{"formula": "a-InGaZnO4 (low density, 4.75 g/cc)", "case": "O atom (bonded to 2 In and 2 Zn; to 1 In and 2 Zn without the defect; 3.41 Å from the defect) at an O vacancy (charge +2; the missing O was bonded to 3 In; nearest metals In at 2.3 Å, In at 2.5 Å, In at 2.7 Å, Ga at 3.2 Å and Ga at 3.6 Å)", "xc": "LAK on r2SCAN geometries", "remark": "such values missed their lab check; a learned potential made the glass", "¹⁷O quadrupolar coupling constant C_Q [MHz]": -3.03}